{"formula": "CsV7O16", "sg": "P-4", "xc": "r²SCAN", "remark": "the magnetic order is undecided", "maximum on-site magnetic moment [μB]": 0.80, "μ_0M_s [T]": 0.10, "absolute value of the spin polarization at E_F [%]": 57, "energy change from FM to the most stable non-FM ordering [meV per magnetic atom]": 0.0}
{"formula": "KGd3S4F2", "sg": "P-3m1, #164", "xc": "r2SCAN+rVV10", "remark": "the magnetic order is undecided", "maximum on-site magnetic moment [μB]": 6.96, "μ_0M_s [T]": 1.09, "energy change from FM to the most stable non-FM ordering [meV per magnetic atom]": -1}
{"formula": "CoPt2B2", "sg": "R-3m", "xc": "r²SCAN", "maximum on-site magnetic moment [μB]": 1.19, "μ_0M_s [T]": 0.00, "absolute value of the spin polarization at E_F [%]": 0.00, "energy change from FM to the most stable non-FM ordering [meV per magnetic atom]": -21}
{"formula": "CaRhO3", "sg": "Pnma", "xc": "r²SCAN", "remark": "the magnetic order is undecided", "maximum on-site magnetic moment [μB]": 0.55, "μ_0M_s [T]": 0.00, "absolute value of the spin polarization at E_F [%]": 0.00, "energy change from FM to the most stable non-FM ordering [meV per magnetic atom]": 0.0}
{"formula": "CoSn3", "sg": "Cmce", "xc": "r²SCAN", "maximum on-site magnetic moment [μB]": 1.02, "μ_0M_s [T]": 0.00, "absolute value of the spin polarization at E_F [%]": 0.00, "energy change from FM to the most stable non-FM ordering [meV per magnetic atom]": -30}
{"formula": "BaLaFeTiO6", "sg": "Pma2, #28", "xc": "HSE", "maximum on-site magnetic moment [μB]": 3.95, "μ_0M_s [T]": 0.00, "energy change from FM to the most stable non-FM ordering [meV per magnetic atom]": -188}
{"formula": "LiAg24Ca7F48", "sg": "Cm, #8", "xc": "r²SCAN", "maximum on-site magnetic moment [μB]": 0.47, "μ_0M_s [T]": 0.01, "energy change from FM to the most stable non-FM ordering [meV per magnetic atom]": -5}
{"formula": "MnFe2B3", "sg": "Pmma", "xc": "r²SCAN", "maximum on-site magnetic moment [μB]": 2.71, "μ_0M_s [T]": 0.00, "absolute value of the spin polarization at E_F [%]": 0.00, "energy change from FM to the most stable non-FM ordering [meV per magnetic atom]": -20}